DFT-PBE predicts that tetragonal calcium cobalt phosphide CaCoP in I41md has a net magnetic moment of 0.10 μB/atom. DFT-PBEsol predicts that cubic MnN2O6 in Pa-3 (+2% uniaxial deformation along [111], cell otherwise fixed) has a net magnetic moment of 0.56 μB/atom. PBE+U gives Ba4Y2Mn7O15 in Cmmm a net magnetic moment of 1.15 μB/atom. DFT-PBE gives tetragonal molybdenum dioxide (+3.6% uniaxial deformation along [001], cell otherwise fixed) a net magnetic moment of 0.67 μB/atom. optB88-vdW gives tetragonal barium chromium antimonide BaCrSb2 in I4/mmm (at 6 GPa) a net magnetic moment of 0.00 μB/atom. DFT (r2SCAN) predicts that rhombohedral cobalt palladium oxide Co5PdO8 in R-3m has a net magnetic moment of 0.20 μB/atom. DFT-PBE predicts that La2RuAlO6 in P4/mmm (remark: doubtful) has a net magnetic moment of 0.07 μB/atom. DFT-PBEsol gives orthorhombic zinc manganese telluride ZnMnTe2 in Pmmm a net magnetic moment of 0.00 μB/atom. LDA (VWN) predicts that cubic barium chromium rhenium oxide Ba2CrReO6 in Fm-3m (remark: doubtful) has a net magnetic moment of 0.10 μB/atom. DFT (r2SCAN) gives CdMnSe2 in I-42d a net magnetic moment of 0.00 μB/atom. DFT (r2SCAN) gives monoclinic NiCrSiO5 in C2/c a net magnetic moment of 0.50 μB/atom. DFT-PBEsol predicts that rhombohedral iron platinum (FePt) in R-3m has a net magnetic moment of 1.57 μB/atom. Measurements on FePt (L1_0, P4/mmm) find a saturation moment per atom of 1.7 μB (approximate value, magnetometry).